Q: What does GGA-PBEsol give for the neutral Zn vacancy (VZn) (next to 3 Se and 1 Te) in orthorhombic Zn5Se2Te3 in Imm2, no. 44 (30-atom cell, from the pure elements) (remark: doubtful)?
A: The E_f is 2.5 eV.

Q: What does PET-MAD-S 1.6 (machine-learned potential) give for monoclinic Ga5Al2N5P2 in Cm, no. 8?
A: The G_VRH is 84.65 GPa, the E_VRH is 213.2 GPa, the ν_VRH is 0.260, the Vickers hardness (empirical model) is 12.78 GPa, the longitudinal wave velocity of the polycrystalline aggregate is 7.387 km/s and the speed of sound (shear waves, polycrystal) is 4.210 km/s.

Task: estimate the AM05 result for Pb replacing Mg (PbMg) in tetragonal Ca2MgPt4Al3 in P-4m2, no. 115 (1 in 4) (remark: doubtful: it includes the strain energy of another functional's geometry).
Answer: energy of substitution 1.3 eV

Q: What does r²SCAN+rVV10 give for a neutral Li interstitial in CsMnTe2 in P-1 (32-atom cell, from the pure elements) (remark: doubtful: it includes the strain energy of another functional's geometry)?
A: The E_f is -1.0 eV.